missing oxygen atom with 2 added hydrogen atoms near the interface of o-Hf0.5Zr0.5O2(100) on a-SiO2, at a depth of 1.8 Å in orthorhombic Hf0.5Zr0.5O2, measured from interface 1
functional: HSE06
remark: one site in one model
total spin magnetisation in charge state 0: 0.00 μB

interstitial H near the interface of Al2O3 on Si(001), 0.8 Å into the amorphous Al2O3 from interface 2, the lower (001) face of Si against Al2O3, bonded to 1 O at charge +1, bonded to 1 Si at charge -1, Fermi level at the VBM of Si, against H2 molecules
functional: r2SCAN
remark: one site in one model; the defect moves or rebonds away from this site; not checked against measurements
formation energy of the 0 charge state: 1.26 eV

bare InP(110) surface, Mo atom (bonded to 6 F, and to P of the surface) of intact adsorbed MoF6, adsorbate coverage of 0.68 per nm²
functional: HSE06 ΔSCF on r2SCAN+rVV10 geometries
remark: not checked against measurements; less sure, as electrons probably drifted into a level that the hole pulls down; less sure for a transition metal in a compound
ΔBE(Mo 3d5/2) vs. gas-phase MoF6 (reference Mo bonded to 6 F): -6.05 eV

α-Al2O3(0001) chlorinated to 5.1 terminal Cl and 5.1 bridging OH per nm², surface Al atom (bonded to 3 O, and to N of the adsorbate; 2.2 Å below the adsorbate-free surface's top heavy atom) beside the adsorbed product of the step O-H* + Zr(NMe2)4 → O-Zr(NMe2)3* + HNMe2, adsorbate coverage of 0.73 per nm²
functional: PBEsol ΔSCF on r2SCAN+rVV10 geometries
remark: its lab check passed, but had no case like this; the product may have lower forms
Al 2p3/2 CLS relative to the substrate component: -0.20 eV

short-circuited Ru(0001)/Hf0.5Zr0.5O2(111)/Ru(0001) capacitor with a polar Pca2_1 film, 6 cation planes thick, ordered alloy, hcp Ru strained to fit the film, abrupt single-domain model, polarization counted from cubic fluorite, with Zn in place of all the outermost cations and 1 O removed for each outermost cation at its top interface, at the top electrode
functional: RPBE on r2SCAN+rVV10 geometries
remark: the same calculation in r2SCAN+rVV10 missed its lab check; includes any change in the interface's bonding
ΔφBn on switching P from pointing toward the electrode to pointing away from it: 0.31 eV

clean hexagonal La2O3(0001), C atom (bonded to 3 H and Si; one of 3 alike) of intact adsorbed SiMe3(NMe2), adsorbate coverage of 0.83 per nm²
functional: r2SCAN ΔSCF on r2SCAN+rVV10 geometries
remark: not checked against measurements; a little less sure, as it converged slowly
C 1s BE shift referenced to C attached to 3 H and one Si in TMSDMA vapor: -0.71 eV
final-state component of the C 1s CLS vs C bonded to 3 H and Si in Me3SiNMe2(g): -1.19 eV

non-crystalline In-Ga oxide of metal composition In:Ga = 1:2, O atom (bonded to 3 Ga; 3.52 Å from the defect) at an O vacancy holding two H (charge +2; as one H on metal and a hydroxyl; the missing O was bonded to 3 Ga; nearest metals Ga at 2.0 Å, Ga at 2.1 Å, Ga at 2.3 Å, Ga at 2.8 Å and Ga at 3.1 Å)
functional: r2SCAN
remark: not checked against measurements; a learned potential made the glass; without the cell's charged background, about 0.2 eV higher per unit of positive charge; with the core hole its sign may differ
O 1s BE shift (initial state only) vs. mean O BE of the defect-free film: 0.06 eV
initial-state O 1s core-level shift (CLS) from the same atom's binding energy in the pristine structure: 0.11 eV

Zn0.67Mg0.33O (wurtzite), Sr content 16.7% of cation sites, zero stress, one Zn24Mg16Sr8O48 SQS supercell, best unconstrained minimum-energy path found for switching 48 f.u.
functional: HSE06 on r2SCAN+rVV10 geometries
calculated band-gap energy (at the transition state): 3.45 eV

dissociation of adsorbed AlHI2 into AlHI* and I* on Al-terminated Ni2Al3(10-11)
functional: harmonic transition-state theory on rev-vdW-DF2
remark: this method missed its lab check on barriers
log10 k_fwd (s⁻¹) at 200 °C: 9.3
log10 k_fwd (s⁻¹) at 300 °C: 9.8
log10 k_fwd (s⁻¹) at 400 °C: 10.2
log₁₀(k_−1/s⁻¹), reverse step, per site with θ = 1 for each reacting adsorbate, T = 300 °C: 8.6
log10 of the reactive sticking coefficient at 300 °C: 0.0

4H-SiC [P63mc, #186], C(Si)–As(Si) pair, 4H polytype, charge +1, on the Si site with 4 C at 1.88 to 1.89 Å, atom: C with 4 C at 1.67 to 1.68 Å, part of the defect
functional: HSE06 ΔSCF on r2SCAN geometries
remark: such values missed their lab check
C 1s core-level shift with respect to the site-averaged pristine bulk value: 3.97 eV

hydroxylated anatase TiO2(001), with 4.7 terminal OH per nm², Ti atom (in C3H9O3Ti; bonded to 3 O, and to 2 O of the surface) of the adsorbed product of the step O-H* + Ti(OMe)4 → O-Ti(OMe)3* + MeOH, coverage 0.78 per nm²
functional: HSE06 ΔSCF on r2SCAN+rVV10 geometries
remark: not checked against measurements; the real surface's full reconstruction is left out; the product may have lower forms; less sure for a transition metal in a compound
core-level Ti 2p3/2 binding-energy shift (relative to Ti bonded to 4 O in gaseous Ti(OMe)4): 0.48 eV

elementary step SiHI2* → SiI2* + H* on the Si termination of Mo3Si(110) at 4.4 nm⁻² Cl precoverage, periodic surface cell of 1.35 square nanometres
functional: harmonic transition-state theory on optB88-vdW//rev-vdW-DF2
remark: the same calculation in rev-vdW-DF2 missed its lab check on clean surfaces' barriers; the layer rearranges into a higher form than its reference, and a lower one may exist
log10 k_fwd (s⁻¹) at 200 °C: 8.2
log10 k_fwd (s⁻¹) at 300 °C: 9.1
log10 k_fwd (s⁻¹) at 400 °C: 9.7